the reaction tmeda* → CH3N(CH3)CH2CHN(CH3)CH3* + H* on Si-terminated NiSi2(111) (tmeda: tetramethylethylenediamine) was studied in harmonic transition-state theory on RPBE//rev-vdW-DF2 (remark: the barrier may be too low, as DFT didn't follow the whole path), where its log10 of the reverse rate constant in s⁻¹ at 300 °C, per site at unit coverages equals 4.4 and its reactive sticking coefficient at 300 °C (log10) equals -16.3.

the gas-phase dissociative electron attachment e⁻ + Ge(OH)(hfac) → Ge(hfac)⁻ + OH (hfac: hexafluoroacetylacetonato) was studied in r2SCAN-D4//ωB97X-D3(BJ) (remark: not checked against measurements; a ground state's spin is unsure), where its 0 K thermochemical limit for the reaction equals 2.00 eV.

The band of the Hf-N stretch of N bonded to two C and Hf (mixed with the rock of CH3 bonded to N; one mode per cell) at the reacting site after the step O-H* + HfCp(NMe2)3 → O-Hf(C5H5)(NMe2)2* + HNMe2 on alpha-cristobalite SiO2 (101) surface carrying 4.9 × 10¹⁴ single silanols/cm² (A_cell = 1.6 nm²) was studied in r2SCAN+rVV10 (remark: not checked against measurements; the product may have lower forms), where its IR intensity per cell with the field normal to the surface equals 0.1 km/mol.

Within r2SCAN, the Co(i) defect in tantalum metal (Ta) (space group No. 136) is found to have a Co Bader charge of -1.48 e, a local magnetic moment on Co of 0.0 Bohr magnetons, a trace of the relaxation volume tensor of 11.9 Å3 and a minimum Co-Ta distance of 2.20 Å.

Within PBE0-D3(BJ)//ωB97X-D3(BJ), the gas-phase dissociative electron attachment e⁻ + c-C4H7F → C4H6F⁻ (SMILES F[C]1CCC1) + H (parent molecule: fluorocyclobutane) (remark: not checked against measurements) is found to have a 0 K thermochemical limit for the reaction of 3.87 eV.

H_i near the a-HfO2/a-SiO2 interface (0.5 Å inside a-SiO2 from interface 2, coordinated by 1 O (q = +1) or 1 Si (q = -1)) was studied in r2SCAN (remark: one site in one model; shallow levels aren't counted), where its stable charge state at the VBM of amorphous HfO2 equals 1 e and its stable defect charge for the Fermi level at the bottom of the conduction band of amorphous HfO2 equals -1 e.

A Zn atom (with a share of the trapped electrons; neighbours O at 2.03, 2.03 and 2.04 Å; nearest metal Ga at 2.40 Å; 2.83 Å from the defect) at interstitial H (charge -1; as a hydroxyl; nearest metals Ga at 2.4 Å, Ga at 2.6 Å, Ga at 2.6 Å, Ga at 2.8 Å and Zn at 2.8 Å) in a-GaZnO (Ga:Zn = 5:1) was studied in LAK on r2SCAN geometries (remark: such values missed their lab check; a learned potential made the glass; it may ionize in a larger cell; metals trap two of the electrons, and in HSE06 such forms are almost never as stable as charge +1; includes a lasting rearrangement of the glass), where its ⁶⁷Zn quadrupolar coupling constant C_Q equals 17.7 MHz and its asymmetry parameter η of the electric field gradient tensor equals 0.67.

Within ωB97M-V//ωB97X-D3(BJ), the gas-phase dissociation SrCp2⁻ → SrCp⁻ + Cp (remark: not checked against measurements) is found to have a D(0 K) of 3.28 eV.

Within PBEsol on r2SCAN+rVV10 geometries, perovskite-type SrHfO3 (biaxially strained (001) film, ε = +1%, Pnma structure, pseudocubic axes apc ≤ bpc) (remark: not checked against measurements) is found to have an average Born effective charge of O along the a axis of -2.74 e, an average Z*bb(O) of -2.74 e and a mean cc component of the Born effective charge tensor of O of -2.74 e.

Within binary-encounter-Bethe (BEB) theory on Hartree-Fock orbitals with an ωB97M-V threshold, gaseous RuOF2 (name: difluorooxoruthenium) (remark: not checked against measurements; Hartree-Fock's electronic state may differ from DFT's) is found to have a σ_ion (total, electron impact, 12 eV) of 0.0687 Å², a σ_ion (total, electron impact, 15 eV) of 0.286 Å², a σ_ion (total, electron impact, 20 eV) of 1.14 Å², a σ_ion (total, electron impact, 30 eV) of 3.34 Å², a σ_ion (total, electron impact, 50 eV) of 5.64 Å² and a σ_ion (total, electron impact, 70 eV) of 6.60 Å².

an adlayer of NO on the Si-terminated (111) surface of CoSi2 (lateral cell area: 1.12 nm²) was studied in RPBE//rev-vdW-DF2 (remark: not checked against measurements; the surface itself rearranges), where its mean adsorption energy per adsorbate at 9.9 per nm² (negative values mean binding) equals -1.12 eV, its mean adsorption energy per adsorbate at 10.8 per nm² (negative values mean binding) equals -0.99 eV and its mean adsorption energy per adsorbate at 11.7 per nm² (negative values mean binding) equals -0.89 eV.

the oxidation by aqueous H2O2 of the Si–Si bond in silicon modeled as a Si(SiH3)F2–SiH3 cluster (multistep oxidation in 1 M etchant with 3 extra explicit solvent waters) was studied in B3LYP-D4/C-PCM (remark: this method missed its lab check), where its G(top) − G(bottom) at 25 °C for the two points that set the ωB97M-V barrier equals 59.2 kJ/mol.

the reactant complex of the gas-phase protolysis WOCl4 + (CH3)3CNH2 → WO((CH3)3CNH)Cl3 + HCl (spin singlet) was studied in r2SCAN-D4//ωB97X-D3(BJ) (remark: not checked against measurements), where its enthalpy minus the summed enthalpies of the isolated reactants, all at 298 K equals -92.9 kJ/mol.

The Bi(In) defect in bixbyite indium(III) oxide (most stable geometry for each charge state) was studied in DD-r2SCAN (remark: not checked against measurements), where its Ω_rel at q = 0 equals 9.4 Å3, its minimum dE_f/dε over defect orientations for biaxial tensile strain in the (001) plane, charge state 0 equals -113 meV/%, its biaxial strain coefficient of the defect formation energy ((001) plane, tensile positive), highest value over all orientations, charge state 0 equals -101 meV/%, its strain derivative of the defect formation energy for uniaxial stress along [110] (tensile strain positive), charge state 0, minimum over defect orientations equals -59 meV/% and its dE_f/dε for uniaxial stress ∥ [110] (ε > 0 in tension, q = 0, max. over orientations) equals -10 meV/%.

Within HSE06 on r2SCAN geometries, a Ga atom (bonded to 4 O and 1 H; to 5 O without the defect; 1.82 Å from the defect) at an O vacancy holding two H (charge 0; as two H on metals; the missing O was bonded to 1 Ga and 3 Zn; nearest metals Ga at 1.8 Å, Zn at 2.0 Å, Zn at 2.2 Å, Zn at 2.2 Å and Ga at 3.0 Å) in amorphous phase of In-Ga-Zn-O with 1:3:2 cation stoichiometry (remark: such values missed their lab check; a learned potential made the glass) is found to have a ⁷¹Ga QCC (C_Q) of 21.0 MHz.

Within CCSD(T)//ωB97X-D3(BJ), the gas-phase dissociative ionization e⁻ + TeF3 → TeF2⁺ + F + 2 e⁻ (remark: not checked against measurements) is found to have a 0 K thermochemical limit for the reaction of 12.46 eV.

a free-standing HfO2 slab (parent phase: polar orthorhombic Pca21, orientation: (100), cation layers: 6) (polar axis: c, adsorbed HCl: 1 per face, cell area: 25 Å²) was studied in HSE06 on r2SCAN+rVV10 geometries (remark: not checked against measurements; sensitive to the arrangement of H; the k-mesh can miss a band edge), where its mean IE of the two faces equals 8.40 eV, its mean electron affinity of the two faces equals 3.06 eV and its calculated energy gap (counting any surface states) equals 5.34 eV.

a neutral Sr atom interacting with a neutral Te atom in vacuum (state: lowest found, energy reference: free atoms) was studied in scalar-relativistic LDA (remark: not checked against measurements), where its interatomic potential at 2.2 Å equals -0.539 eV, its interatomic potential at 2.4 Å equals -2.569 eV and its interatomic potential at 2.6 Å equals -3.373 eV.

The B(Si)–In(Si) complex in silicon (Si) (total magnetization (μB): 1 for q = -1, 0 for q = -2) was studied in HISS + one-dimensional multiphonon theory with HSE06 coupling (remark: the pair isn't bound at some charges; other routes probably dominate; such values missed their lab check badly, and real capture can be far faster), where its electron-capture cross section of the -1 charge state at 300 K, direct multiphonon process equals 5e-19 cm².

Within RPBE//rev-vdW-DF2, NHNH on Ru(10-15) (remark: the same calculation in rev-vdW-DF2 missed its lab check on binding energies) is found to have a G_ads (harmonic), 10 Pa, 200 °C of -0.73 eV, a G_ads (harmonic), 10 Pa, 300 °C of -0.46 eV and a G_ads (harmonic), 10 Pa, 400 °C of -0.19 eV.

Within ωB97M-V//r2SCAN+rVV10, GaMe3 adsorbed on hydroxylated hexagonal La2O3(0001), with 10.0 OH per nm² (0.83 intact molecules per nm²) (remark: not checked against measurements; one of several forms of this termination; the surface is metastable, as it has a lower form; a bond of the surface opens) is found to have an energy of adsorption, negative when adsorption is favorable of -1.64 eV.

the aqueous conversion of [In(C7H6N2)(H2O)5]³⁺ (octahedral, singlet, ligand bound by 1 ring N, protonated at ring N) to [In(C7H6N2)(H2O)6]³⁺ (pentagonal bipyramidal, singlet, ligand bound by 1 ring N, protonated at ring N) (balanced by liquid water; ligand, in any protonation state: benzimidazole) was studied in ωB97M-V/SMD//B3LYP-D4 with 12 explicit outer waters and a learned potential's vibrations (remark: not checked against measurements; unsure by about 10 kJ/mol), where its ΔG° at 25 °C equals 8.0 kJ/mol.

The ligand transfer F* + In(CH3)3 → CH3* + InF(CH3)2, which hands CH3 to a top La atom (originally bonded to 9 F) on LaF3(0001) (1.33 nm² cell) was studied in r2SCAN+rVV10 (remark: not checked against measurements), where its energy of adsorption before the reaction step (negative if bound) equals -1.07 eV and its ΔE_rxn (separated reactants → separated products) equals 1.66 eV.

The C(Al) defect in sapphire (aluminum oxide) (charge 0, spin moment 1 μB, C off-site after relaxation, direction-averaged) was studied in r2SCAN + T-matrix and Boltzmann transport (remark: this method missed its lab check; leaves out scattering by the defect's spin or reorientation), where its n_defect for a 10% reduction in κL at 300 K equals 5.4e+19 cm^-3.